First-principles data

ordered ZnSe0.25S0.75 (P-43m, cubic), N(Se) defect, an ordered alloy by HSE06 (remark: a lower state may be missing; a further charge may be stable; not checked against measurements) -> lowest stable defect charge state -1 e
ZrSiO4 (I41/amd), interstitial Pd by r²SCAN with HSE06 band edges (remark: a further charge may be stable; a lower state may be missing; a charge may not be stable; the carriers may be the host's own) -> lowest stable defect charge state -3 e
stibnite antimony sulfide (Pnma, orthorhombic), F(i) defect by r²SCAN+rVV10 with HSE06 band edges (remark: a lower state may be missing) -> lowest stable defect charge state -1 e
Dy2O3 (Ia-3), interstitial Ti by HSE06 (remark: a lower state may be missing; a charge may not be stable; this method missed its lab check) -> lowest stable defect charge state -2 e
polar orthorhombic hafnia (Pca21, orthorhombic), Ce(Hf) defect by DD-RSH-CAM (remark: the carriers may be the host's own; a charge may not be stable; a further charge may be stable; not checked against measurements) -> lowest stable defect charge state -2 e
InAl7N8 (Cm), Re on Al's site, an ordered alloy, on the 4b site with 4 N neighbours at a mean 1.90 Å by HSE06 -> lowest stable defect charge state -1 e
ordered AlSb0.125As0.875 (F-43m, cubic), Au(Al) defect, an ordered alloy, on the 16e site with 3 As + 1 Sb neighbours at a mean 2.49 Å by r²SCAN with HSE06 band edges (remark: a charge may not be stable; a further charge may be stable) -> lowest stable defect charge state -2 e
ordered AlSb0.5As0.5 (P-4m2, tetragonal), N(i) defect, an ordered alloy by r²SCAN+rVV10 with HSE06 band edges (remark: a lower state may be missing; a charge may not be stable) -> lowest stable defect charge state -3 e
Bi3SbTe6 (R-3m), interstitial C, an ordered alloy by DD-RSH-CAM (remark: a lower state may be missing; a further charge may be stable; this method missed its lab check) -> lowest stable defect charge state -2 e
tungsten(VI) oxide (P21/c, monoclinic), Cd(W) defect by HSE06 -> lowest stable defect charge state -4 e
Mg3CdTe4 (P-43m), Si on Te's site, an ordered alloy by HSE06 (remark: a further charge may be stable) -> lowest stable defect charge state -2 e
β-gallium(III) oxide (C2/m, monoclinic), Au(i) defect by r²SCAN with HSE06 band edges (remark: a lower state may be missing; a charge may not be stable; a further charge may be stable) -> lowest stable defect charge state -1 e
Si2CN4 (Aea2), Co on C's site by HSE06 (remark: a charge may not be stable; the carriers may be the host's own; this method missed its lab check) -> lowest stable defect charge state -3 e
alpha-arsenic selenide, Co(As) defect, on the 4e site with 3 Se neighbours at a mean 2.42 Å by HSE06 (remark: a further charge may be stable; this method missed its lab check) -> lowest stable defect charge state -1 e
ordered Ga0.875Al0.125As (F-43m, cubic), Ta(Ga) defect, an ordered alloy, on the 4a site with 4 As neighbours at a mean 2.46 Å by r²SCAN with HSE06 band edges -> lowest stable defect charge state 0.00 e
hexagonal lanthana (P-3m1, trigonal), Co(i) defect by HSE06 (remark: a lower state may be missing; a charge may not be stable; a further charge may be stable; this method missed its lab check) -> lowest stable defect charge state -3 e
ordered Ga0.75Al0.25P (P-43m, cubic), N(i) defect, an ordered alloy by DD-RSH-CAM (remark: a lower state may be missing; this method missed its lab check) -> lowest stable defect charge state -1 e
ordered Ga0.25Al0.75P (P-43m, cubic), Si(i) defect, an ordered alloy by HSE06 (remark: a lower state may be missing; a charge may not be stable; this method missed its lab check) -> lowest stable defect charge state -1 e
α-germanium selenide, Cr(i) defect by HSE06 (remark: a lower state may be missing; a further charge may be stable; this method missed its lab check) -> lowest stable defect charge state -1 e
B-niobium(V) oxide (C2/c, monoclinic), Ar(i) defect by HSE06 (remark: a lower state may be missing; the carriers may be the host's own; a charge may not be stable; a further charge may be stable; this method missed its lab check) -> lowest stable defect charge state 0.00 e
m-zirconium dioxide, Ta(i) defect by HSE06 (remark: a lower state may be missing; this method missed its lab check) -> lowest stable defect charge state -1 e
HfZrO4 (P-1), interstitial Al, an ordered alloy by r²SCAN with HSE06 band edges (remark: a lower state may be missing; a further charge may be stable) -> lowest stable defect charge state -1 e
ordered Mg0.5Zn0.5Se (P-4m2, tetragonal), Cu(Mg) defect, an ordered alloy by DD-RSH-CAM (remark: this method missed its lab check) -> lowest stable defect charge state -1 e
cristobalite-like germanium diselenide (I-42d, tetragonal), Ag(i) defect by DD-RSH-CAM (remark: a lower state may be missing; a charge may not be stable; a further charge may be stable; this method missed its lab check) -> lowest stable defect charge state -2 e